First-principles data

HSE run on tetragonal CsAgO (I4/mmm, no. 139), on the lattice of CsAuO finished: calculated band-gap energy = 2.75 eV
HSE run on tetragonal CaTiO₃ perovskite, +0.8% uniaxial strain along [100] finished: calculated band-gap energy = 3.78 eV; vs lab value: unstrained CaTiO3 (perovskite, Pnma): band gap 3.5 eV (approximate)
r2SCAN+rVV10 run on ZrNbSe4 (P2/m), +3% uniaxial strain along [001] finished: calculated band-gap energy = 0.00 eV
r²SCAN run on tetragonal TiAgPtAl (I-4m2, no. 119), on the lattice of TiCoPtAl finished: calculated band-gap energy = 0.00 eV
r²SCAN run on orthorhombic Pd₅Bi (Cmme, no. 67), +1.5% uniaxial strain along [100] finished: calculated band-gap energy = 0.00 eV
HSE run on trigonal NaAlSe₂ (P-3m1, no. 164) finished: calculated band-gap energy = 2.74 eV
r²SCAN run on cubic TaNi₃ (Pm-3m, no. 221) finished: calculated band-gap energy = 0.00 eV
DFT-LDA run on HfIr5Al4 (P4/mmm), +1.5% uniaxial strain along [001] finished: calculated band-gap energy = 0.00 eV
revTPSS run on Sc4BAs2 (I4/mmm) finished: calculated band-gap energy = 0.00 eV
HSE run on tetragonal Cu₆PNbS₈ (P-4m2, no. 115) finished: calculated band-gap energy = 2.54 eV
HSE run on tetragonal AuCd₂GaS₄ (I-42m, no. 121) finished: calculated band-gap energy = 1.45 eV
GW (G0W0 from LDA) run on orthorhombic ordered In₀.₅Al₀.₅P₀.₅As₀.₅ (Pmm2, no. 25), +1.5% uniaxial strain along [001] finished: calculated band-gap energy = 1.42 eV
r²SCAN run on orthorhombic In₂Se (Fmm2, no. 42), on the lattice of In2Te finished: calculated band-gap energy = 0.00 eV
HISS run on rhombohedral Mn₂CrGeS₆ (R3, no. 146), +3% uniaxial strain along [0001] finished: calculated band-gap energy = 0.00 eV
B3LYP run on orthorhombic ordered Si₀.₅Ge₀.₃₇₅Sn₀.₁₂₅ (Pmm2, no. 25), +1.5% biaxial strain in the (010) plane finished: calculated band-gap energy = 1.62 eV
optB86b-vdW run on triclinic PdCu₄Ni₂ (P-1, no. 2) finished: calculated band-gap energy = 0.00 eV
HSE run on orthorhombic Hf₃NbO₈ (Cmmm, no. 65), +2% uniaxial strain along [001] (remark: doubtful: a missing or small moment may come from starting with too little spin, or none) finished: calculated band-gap energy = 0.00 eV
r2SCAN+D3(BJ) run on orthorhombic CuC₄P₃ (Ima2, no. 46) finished: calculated band-gap energy = 0.00 eV
HSE run on orthorhombic Ta₃N₅, +1% biaxial strain in the (100) plane finished: calculated band-gap energy = 2.29 eV
r²SCAN run on orthorhombic RuP (Pnma, no. 62), at 4 GPa finished: calculated band-gap energy = 0.00 eV
DD-RSH-CAM run on HfTiO4 (Cmmm) finished: calculated band-gap energy = 4.69 eV; vs lab value: HfTiO4 (orthorhombic, Pbcn): optical gap 3.42 eV (nanostructure, nanocrystalline sputtered film, allowed indirect transition, optical transmission)
HSE06+D3(BJ) run on orthorhombic S₈O (Pca2₁, no. 29), at 4 GPa finished: calculated band-gap energy = 2.98 eV
GW (G0W0 from PBEsol) run on trigonal SnPt₂S₃Se₃ (P3m1, no. 156), -2.4% biaxial strain in the (0001) plane, other dimensions held finished: calculated band-gap energy = 1.05 eV
GGA-PBEsol run on tetragonal LuMn₂Sn₂ (I4/mmm, no. 139) (remark: not the ground state) finished: calculated band-gap energy = 0.00 eV